Simulation summary

amorphous InGaZnO4, O atom (bonded to 1 In, 1 Ga and 2 Zn; 3.63 Å from the defect) at an O vacancy (charge 0; the missing O was bonded to 1 In, 1 Ga and 1 Zn; nearest metals Ga at 1.7 Å, Zn at 1.8 Å, In at 2.4 Å, Zn at 3.2 Å and In at 3.4 Å) / DFT (r2SCAN) (remark: such values missed their lab check; a learned potential made the glass) / ¹⁷O C_Q: -2.77 MHz / quadrupole asymmetry parameter η: 0.69
gaseous CoBr3, name: cobalt tribromide / ωB97M-V//ωB97X-D3(BJ) (remark: not a one-electron transition, so may not be a spectrum's first strong band) / anion relaxation energy (E_relaxed − E_neutral geometry): -0.32 eV
bare Ru(0001) surface, trimethylaluminium adsorbed on a full inhibitor layer of butanethiol (bound by BuSH → C4H9S* + ½ H2; 5.7 per nm²), less one molecule per cell,, 1.57 nm² of surface per supercell / transition-state theory on rev-vdW-DF2//r2SCAN+rVV10 (remark: not checked against measurements; with estimated vibrations) / log10 of the first-order rate constant for molecular desorption in s⁻¹ at 150 °C: 12.8
cyclo[CH₂CH₂CH₂CHCH]* → cyclo[CH₂CH₂CHCHCH]* + H* on Al/Co-terminated CoAl(110) / harmonic transition-state theory on r2SCAN+rVV10//rev-vdW-DF2 (remark: the same calculation in rev-vdW-DF2 missed its lab check on barriers; the slab's lower magnetic state isn't used) / 200 °C forward rate constant, log10(k/s⁻¹): 8.9 / 300 °C forward rate constant, log10(k/s⁻¹): 9.6 / 400 °C forward rate constant, log10(k/s⁻¹): 10.2 / log10 of the reverse rate coefficient in s⁻¹ per surface site at 300 °C, for unit coverages of the reacting species: 6.5 / log10 of the reactive sticking probability at 300 °C: 0.0
restructured clean β-Ga₂O₃(010) after O-to-F exchange of 7.3 O nm⁻² at 2 F per O removed, reaction O(surface) + 2 HF(g) → 2 F(surface) + H2O(g), periodic surface cell, 1.37 nm² in area / (RPA+rSE)@PBEsol//r2SCAN+rVV10 (remark: not checked against measurements; a rebuilt layer, which a real surface needn't reach) / avg. reaction energy, zero to current coverage: -1.93 eV
the Σ9 (771)/(-5-57)[1-10] asymmetric tilt grain boundary in fcc Al / DFT (r2SCAN) / smallest distance between two Al atoms: 2.57 Å
initially bare AlN(10-10), after adsorbing 2.2 HCl per nm², 0.93 nm² cell / r2SCAN+rVV10 (remark: from a provisional projection) / mean ICOHP of the intact Al–N back bonds before modification, for surface Al bonded to 1 Cl of the added atoms: -6.41 eV / bond-averaged ICOHP for intact back bonds from surface Al with 1 added Cl to neighboring N, after modification: -5.43 eV
SiI₃⁻ formation by gas-phase elimination of atomic F from SiFI₃⁻ / ωB97M-V//ωB97X-D3(BJ) (remark: not checked against measurements) / energy change on dissociation at 0 K: 4.45 eV
Cu at the coincidence interface of Ru(0001) with N-terminated wurtzite AlN(000-1), substituting for Ru 1.0 Å from the interface plane, one solute atom per 0.76 nm², matched at 4:3 surface cells, rotated by 30°, AlN strained by 0.5% and 0.5% / DFT (r2SCAN) (remark: not checked against measurements; an idealized interface, with no sites tried inside the AlN) / segregation energy relative to a substitutional site in bulk Ru (negative = favorable segregation): -0.57 eV
amorphous In-Ga-Zn-O (In:Ga:Zn = 1:1:4), O atom (bonded to 1 Ga and 2 Zn; 3.49 Å from the defect) at an O vacancy holding one H (charge +1; as H on metal; the missing O was bonded to 4 Zn; nearest metals Zn at 2.1 Å, Zn at 2.3 Å, Zn at 2.4 Å, Zn at 2.6 Å and Zn at 3.3 Å) / DFT (r2SCAN) (remark: such values missed their lab check; a learned potential made the glass; includes a lasting rearrangement of the glass) / ¹⁷O C_Q: 4.66 MHz / quadrupole asymmetry parameter η: 0.60
subsurface H_i in RuAl(100) (Al termination), 1.4 H/nm², most stable site at a depth of 2.15–4.3 Å / rev-vdW-DF2 / lowest of the three H normal-mode frequencies in a rigid host: 1016 1/cm / middle of three vibrational eigenfrequencies with only the H atom free to move: 1045 1/cm / highest of the three vibrational frequencies of H (host atoms fixed): 1814 1/cm
H-covered Si(111), reaction SiHCl(g) + H* → SiH2Cl* (insertion in a surface bond) at a surface Si atom, 1.15 nm² cell / transition-state theory on HSE06-D3(BJ)//r2SCAN+rVV10 with a ωB97M-V cluster correction (remark: not checked against measurements) / base-10 log of the elementary-step rate constant, in s⁻¹, from the adsorbed initial state at 800 °C: 12.4 / base-10 log of the elementary-step rate constant, in s⁻¹, from the adsorbed initial state at 1000 °C: 12.4
bare Cu(111) surface, reaction Ru(EtCp)2 → Ru(EtCp)* + EtCp* (Ru(EtCp)2 = bis(ethylcyclopentadienyl)ruthenium) at a full inhibitor layer of aniline (bound by aniline → C6H6N* + ½ H2; 5.4 per nm²), supercell area 1.48 nm², p_gas = 10 Pa / transition-state theory on rev-vdW-DF2//r2SCAN+rVV10 (remark: not checked against measurements; a surface atom is drawn up, over an unknown barrier; from a constrained structure, not a true saddle; the final products' energy is unknown; with estimated vibrations) / log10 of the net rate per site in s⁻¹ at 150 °C, ignoring competing reactions: -38.0 / log10 of the net rate per site in s⁻¹ at 250 °C, ignoring competing reactions: -30.8 / log10 of the net rate per site in s⁻¹ at 350 °C, ignoring competing reactions: -25.9
a-SiO₂ with free OH groups (restructured, HCl uptake of 4.1 molecules nm⁻²), reaction HCl(g) → HCl(surface, split or whole), periodic surface cell, 1.45 nm² in area / RPBE//r2SCAN+rVV10 (remark: not checked against measurements; a rebuilt layer, which a real surface needn't reach; its edge-sharing tetrahedra may be unusually reactive; one patch of a glass that a learned potential made) / avg. reaction energy, zero to current coverage: -0.60 eV / ΔEr averaged over the coverage interval starting at 2.8 nm⁻² and ending at this coverage: -0.45 eV
monoclinic HfO₂(1̄11) hydroxylated to 2.3 bridged and 2.3 terminal OH groups/nm², C atom (bonded to H and 2 C; one of 2 alike) of intact adsorbed pyrrole, surface coverage 0.76 nm⁻² / r2SCAN ΔSCF on r2SCAN+rVV10 geometries (remark: not checked against measurements) / core-level C 1s binding-energy shift (relative to C bonded to H and 2 C in gaseous pyrrole): -0.52 eV / initial-state part of the C 1s shift (relative to C bonded to H and 2 C in gaseous pyrrole): 0.75 eV / final-state (screening) part of the C 1s shift (relative to C bonded to H and 2 C in gaseous pyrrole): -1.27 eV
amorphous In-Ga-Zn oxide (In:Ga:Zn = 1:1:2), Ga atom (neighbours O at 1.85, 1.86, 1.87 and 1.90 Å; nearest metal Zn at 3.00 Å; 4.74 Å from the defect) at an O vacancy (charge +1; the missing O was bonded to 1 Ga and 2 Zn; nearest metals Ga at 1.8 Å, Zn at 2.0 Å, Zn at 2.4 Å, Zn at 3.5 Å and Zn at 3.7 Å) / DFT (r2SCAN) (remark: not checked against measurements; a learned potential made the glass; this method's Ga and In couplings were 30 to 70% too small in two measured radicals; the isotropic part lacks core polarization; this form is never the stable one in HSE06) / a_iso for ⁶⁹Ga: 25.4 MHz / smallest-magnitude principal value of the ⁶⁹Ga hyperfine tensor: 23.9 MHz / ⁶⁹Ga HFC tensor principal value of intermediate magnitude: 24.1 MHz / ⁶⁹Ga hyperfine principal value (largest in magnitude): 28.3 MHz
gas-phase dissociative ionization e⁻ + ZnMeBr → ZnMe⁺ + Br + 2 e⁻ / ωB97M-V//ωB97X-D3(BJ) (remark: not checked against measurements) / thermochemical onset at 0 K: 11.32 eV
reaction Ti(C6H6)2* → Ti(cyclo[CCHCHCHCHCH])(C6H6)* + H* on Al-terminated γ-TiAl(110) / harmonic transition-state theory on optB88-vdW//rev-vdW-DF2 (remark: the same calculation in rev-vdW-DF2 missed its lab check on barriers; the barrier may be too low, as DFT didn't follow the whole path) / 200 °C forward rate constant, log10(k/s⁻¹): 5.7 / 300 °C forward rate constant, log10(k/s⁻¹): 6.8 / 400 °C forward rate constant, log10(k/s⁻¹): 7.6 / log10 of the reverse rate coefficient in s⁻¹ per surface site at 300 °C, for unit coverages of the reacting species: -3.1 / log10 of the reactive sticking probability at 300 °C: -3.0
bare Mo(110) surface, inhibitor layer of N,N-dimethylaniline (bound by PhNMe2 → C8H10N* + ½ H2), 1.54 nm² of surface per supercell / RPBE//r2SCAN+rVV10 (remark: r2SCAN+rVV10 missed its lab check on layers' densities and losses) / reaction energy per additional molecule on increasing the coverage from 0 to 0.7 nm⁻²: -0.94 eV / reaction energy per additional molecule on increasing the coverage from 0.7 to 1.3 nm⁻²: -0.45 eV / reaction energy per additional molecule on increasing the coverage from 1.3 to 2 nm⁻²: 0.55 eV
the gas-phase ion-pair formation e⁻ + TaEtCl4 → TaCl4⁻ + C2H5⁺ + e⁻ / B2GP-PLYP-D3(BJ)//ωB97X-D3(BJ) (remark: not checked against measurements; a ground state's spin is unsure) / thermochemical onset at 0 K: 8.66 eV
coherent epitaxial W film on Os(0001) / DFT (PBEsol) (remark: the same calculation in r2SCAN+rVV10 missed its lab check on wetting) / film growth energy per atom for ML 1 with unstrained bulk metal as the reference (negative sign = wetting): 0.19 eV / energy per atom to add ML 2, referenced to strain-free bulk metal: 0.36 eV / energy per atom to add ML 3, referenced to strain-free bulk metal: 0.46 eV / difference in surface energy between the 1 ML-covered and clean substrate, film atoms referenced to the bulk metal: 0.47 J/m^2 / Eb(1 ML) = (E_slab + N E_atom − EML/slab)/N: 8.95 eV / overlayer-to-subsurface energy difference per atom, E_sub − E_surf, for the first ML capped by one substrate layer: -0.20 eV
Pd3Pb2Te2 [Pmmn], r2SCAN structure, axes a < c < b / r2SCAN with spin–orbit coupling + Boltzmann transport with a constant mean free path (remark: not checked against measurements) / orbital magnetoresistance with the field perpendicular to the current (three-axis average, field × mean free path = 100 T nm): 2.1 % / orbital magnetoresistance with the field perpendicular to the current (three-axis average, field × mean free path = 1000 T nm): 60 % / three-axis-averaged longitudinal orbital magnetoresistance at Bλ = 100 T·nm: 0.75 % / three-axis-averaged longitudinal orbital magnetoresistance at Bλ = 1000 T·nm: 14 %
cubic TiSrO₃ [Pm3̄m], nitrogen atom occupying an oxygen lattice site, best-case growth conditions for incorporation, μ_N = -1.03 eV and μ_O = -4.1 eV with the elemental standard states as zero / r2SCAN with HSE06 band edges (remark: not checked against measurements) / charge-state +3 formation energy (EF at the VB maximum): -2.05 eV / charge-state +2 formation energy (EF at the VB maximum): -0.96 eV / charge-state +1 formation energy (EF at the VB maximum): 0.90 eV / charge-state 0 formation energy (EF at the VB maximum): 2.21 eV / charge-state -1 formation energy (EF at the VB maximum): 3.63 eV / formation energy with the Fermi level at midgap: 1.97 eV
N diffusion in θ-CuAl₂ toward the Al-terminated (001) surface, 1.4 N atoms/nm², from the lowest-energy site at a depth of 2.15–5 Å to the lowest-energy site within 2.15 Å below the surface / r2SCAN+rVV10 on rescaled rev-vdW-DF2 geometries (remark: not checked against measurements) / overall barrier height excluding zero-point energy: 1.31 eV